With HSE06 hybrid DFT, we obtain for BaTiOF4 (Pbcm) a calculated electronic band gap of 5.19 eV.